At the HSE06 level, SnHgSrBa (space group P4/mmm, no. 123) ((1+1) SL) shows a N(E) within ~0.4 eV of E_F of 0.441 states/eV per atom.